Formula & Space group & System & Functional & Remark & Valence band maximum below the vacuum level [eV] \\
\hline
orthorhombic Ba5 S1 Se4 & No. 71 & (001) surface, terminated by half a layer of BaSe, with BaSe, BaSe and BaSe beneath, from the bulk band edges & HSE06 & - & 4.95 \\
tetragonal MgZnSn2As4 (magnesium zinc tin arsenide) & No. 82 & (110) surface, As-terminated, with MgSn beneath, from the bulk band edges & HSE06 & - & 5.23 \\
orthorhombic CuMnCrO4 (copper manganese chromium oxide) & No. 74 & (001) surface, Mn2O4-terminated, with Cu beneath, from the bulk band edges & HSE06 & - & 6.58 \\
monoclinic Al1 Cs3 Ge2 O7 & No. 15 & (010) surface, terminated by 2 Cs, with O beneath, from the bulk band edges & r²SCAN & - & 4.47 \\
Ag2InGaO4 & P-3m1 & (01-11) surface, ending in half a plane of Ga over O, from the bulk band edges & HSE06 & - & 5.75 \\
triclinic C12H10Dy2O16 & No. 2 & (100) surface, H-terminated, with H, HO (out of DyCHO3), O (out of HO), H (out of HO), O, DyCO2 (out of DyCHO3), H and 2 C beneath, from the bulk band edges & HSE06 & 4f levels left out & 6.53 \\
tetragonal N11 Si6 Y3 & No. 100 & (100) surface, N-terminated, with Si beneath, from the bulk band edges & r²SCAN & - & 5.19 \\
skutterudite IrP3 & - & (110) surface, terminated by 2 P, with Ir2P2 beneath, from the bulk band edges & r²SCAN & - & 4.60 \\
cubic Pb3SnTe4 (lead tin telluride) & No. 221 & (100) surface, Pb2Te2-terminated, with PbSnTe2 beneath, from the bulk band edges & HSE06 & - & 3.84 \\
rock-salt LaN & Fm-3m & (210) surface, ending in LaN over LaN, from the bulk band edges & HSE06 & - & 3.05 \\
fergusonite YNbO4 & C2/c & (11-1) surface, ending in O over Y, from the bulk band edges & HSE06 & - & 6.65 \\
triclinic CaB2O(OH)6·2H2O & No. 2 & (100) surface, H-terminated, with O beneath, from the bulk band edges & r²SCAN+rVV10 & - & 6.94 \\